Task: estimate the LDA result for AlMoTaTi (F-43m).
Answer: lowest optical phonon at the zone centre (negative if imaginary) 158.9 cm⁻¹

Q: What does r²SCAN give for F₆LaW (Fm-3m) (using the ScWF₆ cell parameters)?
A: The lowest optical phonon at the zone centre (negative if imaginary) is -201.8 cm⁻¹.

Task: estimate the r²SCAN result for RbNaAuBi (Ama2).
Answer: lowest optical phonon at the zone centre (negative if imaginary) 27.62 cm⁻¹

Q: What does r²SCAN give for monoclinic AgCNS (remark: doubtful: it relaxed to a cell whose proportions differ from the given one's by over 8%)?
A: The lowest optical phonon at the zone centre (negative if imaginary) is 23.17 cm⁻¹, the mean electronic relative permittivity is 4.404 and the long-wavelength refractive index (mean over directions) is 2.099.

Task: estimate the HSE06 result for TiRuAl4 (Cmmm).
Answer: lowest optical phonon at the zone centre (negative if imaginary) 74.17 cm⁻¹

Q: What does r²SCAN give for Rb5CuSb2 (R-3m)?
A: The lowest optical phonon at the zone centre (negative if imaginary) is 32.94 cm⁻¹.

Task: estimate the HSE06 result for Ga₂In₃P₄Sb (Cm) (sheared by +1.5% between the [100] and [010] axes).
Answer: lowest optical phonon at the zone centre (negative if imaginary) 60.72 cm⁻¹

Q: What does MACE-MPA-0 (machine-learned potential) give for Mo₂Ti₃Zn (Cmmm)?
A: The lowest optical phonon at the zone centre (negative if imaginary) is 121.9 cm⁻¹.

Q: What does PET-OMat-S+D3(BJ) (machine-learned potential) give for C₇Si₅Ti₂ (R3m)?
A: The lowest optical phonon at the zone centre (negative if imaginary) is 60.28 cm⁻¹.

Q: What does PBEsol give for Ag₃Pt₅ (R-3m)?
A: The lowest optical phonon at the zone centre (negative if imaginary) is 80.85 cm⁻¹, the resistivity from phonons at 300 K (in the basal plane) is 6.574 μΩ cm, the resistivity from phonons at 300 K (along c) is 8.477 μΩ cm, the electron-phonon coupling constant λ is 0.227 and the electrons' mean free path at 300 K is 12.47 nm.

Q: What does PBEsol give for Cu₄PtTa (F-43m)?
A: The lowest optical phonon at the zone centre (negative if imaginary) is 100.5 cm⁻¹.

Task: estimate the r²SCAN result for CoNi₄Pd (Cmmm) (biaxial ε_∥ = +1.5%, (001) plane).
Answer: lowest optical phonon at the zone centre (negative if imaginary) 140.8 cm⁻¹